Computed values

We ran DD-PBE0 on HSE06 geometries on a sodium atom occupying an aluminum lattice site in α-alumina (charge 0, spin 1, about C1 symmetry, nucleus: Na with 6 O at 2.04 to 2.24 Å, part of the defect, 2.1 Å from the atom with the most spin) and found that its quadrupole coupling eQVzz/h of ²³Na is -5.94 MHz and its net spin on the atom (in its Voronoi cell) is 0.028 electrons.

When a pair made of an aluminum atom occupying a silicon lattice site and an interstitial sodium atom in alpha-quartz silica (charge -1, spin 1/2, about C1 symmetry, nucleus: Na with 6 O at 2.19 to 2.43 Å, part of the defect, 2.7 Å from the atom with the most spin) is calculated with DD-PBE0 on HSE06 geometries (remark: this charge is never the stable one), the quadrupole coupling eQVzz/h of ²³Na is -4.03 MHz and the net spin on the atom (in its Voronoi cell) is 0.003 electrons.